Computed values

* La2Cu2Ga3 (#63): r2SCAN imaginary part of the interband dielectric function at 3 eV 13, imaginary part of the interband dielectric function at 5 eV 9.0
* Mn2CoSi (#139): r2SCAN imaginary part of the interband dielectric function at 0.5 eV 32, imaginary part of the interband dielectric function at 0.75 eV 24, imaginary part of the interband dielectric function at 1 eV 21, imaginary part of the interband dielectric function at 1.25 eV 16, imaginary part of the interband dielectric function at 1.5 eV 18, imaginary part of the interband dielectric function at 2 eV 19
* TbRu2Ge2 (#139): r2SCAN imaginary part of the interband dielectric function at 3 eV 9.3, imaginary part of the interband dielectric function at 5 eV 8.2
* TaNb2Rh5 (#55): r2SCAN imaginary part of the interband dielectric function at 3 eV 27, imaginary part of the interband dielectric function at 5 eV 13
* Sc6Ni5 (#71): r2SCAN imaginary part of the interband dielectric function at 3 eV 12, imaginary part of the interband dielectric function at 5 eV 9.4
* Nb2Ni2Zn (#127): r2SCAN imaginary part of the interband dielectric function at 3 eV 20, imaginary part of the interband dielectric function at 5 eV 10
* TiTaAl6 (P4/mmm): r2SCAN imaginary part of the interband dielectric function at 3 eV 27, imaginary part of the interband dielectric function at 5 eV 16
* Hf2CuAl3 (#166): r2SCAN imaginary part of the interband dielectric function at 3 eV 15, imaginary part of the interband dielectric function at 5 eV 9.6